Computed values

Q: What does r2SCAN+rVV10 give for ScMoSbO6 (space group P-1)?
A: The D_calc is 4.65 g/cm3, the energy above the convex hull of competing phases is 34 meV/atom and the E_coh per atom is 5.78 eV/atom.